Simulation summary

Within the study of doping limits (r²SCAN+rVV10, against HSE06's band edges), h-boron nitride is found to have a depth of the n-type pinning level below the bottom of the conduction band of -0.20 eV and a p-type pinning level E_pin − E_VBM of -0.69 eV.
Within the study of doping limits (r²SCAN+rVV10, against HSE06's band edges), wurtzite-kesterite Ag₂ZnSiS₄ is found to have a depth of the n-type pinning level below the bottom of the conduction band of 1.241 eV and a p-type pinning level E_pin − E_VBM of 0.33 eV.
Within the study of doping limits (r²SCAN+rVV10, against HSE06's band edges), ZrSe₃ (zirconium triselenide) (P2₁/m) is found to have a depth of the n-type pinning level below the bottom of the conduction band of -0.49 eV and a p-type pinning level E_pin − E_VBM of -0.82 eV.
Within the study of doping limits (r²SCAN, against HSE06's band edges), brookite TiO2 (Pbca) is found to have a depth of the n-type pinning level below the bottom of the conduction band of -0.50 eV and a p-type pinning level E_pin − E_VBM of 1.63 eV.
MgB₄ (magnesium tetraboride) (Pnma) was studied in the study of doping limits (r²SCAN, against HSE06's band edges), where its depth of the n-type pinning level below the bottom of the conduction band equals 0.14 eV, its p-type pinning level E_pin − E_VBM equals -1.90 eV and its minimum of the electron and hole doping limits equals -1.90 eV.
Within the study of doping limits (r²SCAN+rVV10, against HSE06's band edges), SnICl (Pnma) is found to have a depth of the n-type pinning level below the bottom of the conduction band of 1.196 eV and a p-type pinning level E_pin − E_VBM of 0.42 eV.
Within the study of doping limits (r²SCAN+rVV10, against HSE06's band edges), Sb₂AsS₂ (C2/m) is found to have a depth of the n-type pinning level below the bottom of the conduction band of 0.054 eV.
Cu₂Al₂Te₃S (C2) was studied in the study of doping limits (r²SCAN+rVV10, against HSE06's band edges), where its depth of the n-type pinning level below the bottom of the conduction band equals 1.15 eV, its p-type pinning level E_pin − E_VBM equals -0.15 eV and its minimum of the electron and hole doping limits equals -0.15 eV.
ordered Ba₀.₂Sr₀.₈O (C2/m) was studied in the study of doping limits (r²SCAN, against HSE06's band edges), where its depth of the n-type pinning level below the bottom of the conduction band equals -0.12 eV and its p-type pinning level E_pin − E_VBM equals 0.39 eV.
beta-zirconium(II) iodide was studied in the study of doping limits (r²SCAN+rVV10, against HSE06's band edges), where its depth of the n-type pinning level below the bottom of the conduction band equals -0.725 eV.
Within the study of doping limits (r²SCAN+rVV10, against HSE06's band edges), GeAs₂Te₄ (R3̄m) is found to have a depth of the n-type pinning level below the bottom of the conduction band of 0.50 eV, a p-type pinning level E_pin − E_VBM of -0.12 eV and a minimum of the electron and hole doping limits of -0.12 eV.
Within the study of doping limits (r²SCAN, against HSE06's band edges), Cu₂InGaTe₄ (I4̄) is found to have a depth of the n-type pinning level below the bottom of the conduction band of 0.429 eV and a p-type pinning level E_pin − E_VBM of -0.30 eV.
K₂SiTe₅ (I4/mcm) was studied in the study of doping limits (r²SCAN, against HSE06's band edges), where its depth of the n-type pinning level below the bottom of the conduction band equals 0.638 eV.
AgCd₂AlTe₄ (I4̄2m) was studied in the study of doping limits (r²SCAN+rVV10, against HSE06's band edges), where its depth of the n-type pinning level below the bottom of the conduction band equals 0.665 eV and its p-type pinning level E_pin − E_VBM equals 0.37 eV.
Within the study of doping limits (r²SCAN, against HSE06's band edges), SrAs₂O₆ (P3̄1m) is found to have a depth of the n-type pinning level below the bottom of the conduction band of 0.75 eV and a p-type pinning level E_pin − E_VBM of 1.63 eV.
InAlN2 (Pna21) was studied in the study of doping limits (r²SCAN, against HSE06's band edges), where its depth of the n-type pinning level below the bottom of the conduction band equals -1.32 eV, its p-type pinning level E_pin − E_VBM equals 0.28 eV and its larger of the doping-limit offsets E_C − E_lim(n) and E_lim(p) − E_V equals 0.28 eV.